Calculated properties

[scalar-relativistic LDA] isolated neutral Os–Hg diatomic system, lowest electronic state found, head-on collision, by centre-of-mass energy (remark: not checked against measurements): classical turning point at 300 eV = 1.024 Å, classical turning point at 1000 eV = 0.783 Å, classical turning point at 3000 eV = 0.591 Å